Simulation summary

AlMeCl2 adsorbed on bare α-Al2O3(0001), coverage 0.73 per nm², intact; r2SCAN+rVV10; shortest adsorbate–surface Cl–Al distance: 2.25 Å; shortest adsorbate–surface C–Al distance: 2.14 Å; shortest adsorbate–surface Al–O distance: 1.86 Å; maximum adsorption-induced Al–Cl bond length change: 0.340 Å; maximum adsorption-induced Al–C bond length change: 0.238 Å; maximum adsorption-induced C–H bond length change: 0.026 Å
AlH(CH₃)₂Cl adsorbate on Al₃Ta(110), Al-terminated; rev-vdW-DF2; shortest Cl-Al distance (adsorbate Cl, surface Al): 2.42 Å; shortest H-Al distance (adsorbate H, surface Al): 1.73 Å; Al–C bond distance in the adsorbate: 1.96 Å; Al–Cl bond distance in the adsorbate: 2.31 Å; Al–H bond distance in the adsorbate: 1.71 Å
HCl adsorbed on AlN(0001), F-terminated at θ = 3/4 with respect to top Al, coverage 1.00 per nm², intact; r2SCAN+rVV10 (remark: the slab has an unscreened polarization field; at best metastable, as a reacted form is lower in r2SCAN+rVV10; a bond of the surface opens); shortest adsorbate–surface Cl–Al distance: 2.31 Å; shortest H···F hydrogen-bond distance (adsorbate Cl-H donor): 1.35 Å; maximum adsorption-induced Cl–H bond length change: 0.129 Å
TiCpCl3 adsorbed on Al-terminated Al3Ti(110); rev-vdW-DF2; shortest Cl-Al distance (adsorbate Cl, surface Al): 2.45 Å; d_max(Ti-C) within the adsorbate: 2.38 Å; max. C-C bond length (adsorbate): 1.42 Å; d_max(Ti-Cl) within the adsorbate: 2.38 Å
CH3Cl adsorbed on Al-terminated θ-CuAl2(001); rev-vdW-DF2; shortest Cl-Al distance (adsorbate Cl, surface Al): 2.80 Å; d_max(C-H) within the adsorbate: 1.10 Å; C–Cl bond distance in the adsorbate: 1.81 Å